First-principles data

HISS run on a Si dangling bond (backed by two C and one N) near the interface of nitrided SiO2 on 4H-SiC(11-20), 0.6 Å into the 4H-SiC from interface 1, total charge -1, reaction: Si-H + H in a bond of the channel → bare Si + H2 (remark: one path at one site in one model; the same calculation in HSE06 missed its lab check) finished: energy of the initial state relative to the neutral dangling bond alone, H2 in the gas and an electron at the conduction edge of 4H-SiC = 1.05 eV, energy of the final state relative to the neutral dangling bond alone, H2 in the gas and an electron at the conduction edge of 4H-SiC = -0.26 eV